First-principles data

r2SCAN gives TaCoGa in P-6m2 a net magnetization of 0.0 Bohr magnetons per atom.